First-principles data

Crystal; Symmetry; System; Method; Remark; Result
YHf2Rh3(101) surface; P4/mmm; 9.2 Å film; DFT-PBEsol; -; DOS within ~0.2 eV of E_F 0.783 states/eV per atom
Ru3Pt2Ni; Cm; (010) surface, 5.4 Å film; HSE03; -; "DOS within ~0.2 eV of E_F 0.719 states/eV per atom; spin polarization near the Fermi level 9.37 %; maximum atom-resolved spin moment 1.845 μB"
La5NS4; I4/mmm; -; HISS; -; DOS within ~0.2 eV of E_F 0.347 states/eV per atom
tetra-auricupride (AuCu); -; (101) face, 19.9 Å film; DFT (LDA); -; DOS within ~0.2 eV of E_F 0.291 states/eV per atom
BaHg2(110) surface; Imma; 4.3 Å film; DFT (r2SCAN); doubtful; DOS within ~0.2 eV of E_F 0.574 states/eV per atom
ordered In0.6Ga0.4Te; C2/m; -; DFT (r2SCAN); -; DOS within ~0.2 eV of E_F 0.371 states/eV per atom
La3Ni3Ge2(001) surface; Cmcm; 7.9 Å film; DFT (r2SCAN); -; DOS within ~0.2 eV of E_F 0.893 states/eV per atom
MgSc2B6(10-10) surface; P6/mmm; 14.0 Å film; HSEsol; -; DOS within ~0.2 eV of E_F 0.168 states/eV per atom
CsPtF6(11-20) surface; R-3m; 12.0 Å film; DFT-PBEsol; -; DOS within ~0.2 eV of E_F 1.764 states/eV per atom
Ti3Ir2Pd; P4/mmm; -; r²SCAN+SOC; -; DOS within ~0.2 eV of E_F 1.059 states/eV per atom
ZrTi2Nb6; C2/m; -; r²SCAN+SOC; -; DOS within ~0.2 eV of E_F 1.555 states/eV per atom
Y5PtSe4(100) surface; I4/mmm; 8.0 Å film; DFT (r2SCAN); -; DOS within ~0.2 eV of E_F 0.591 states/eV per atom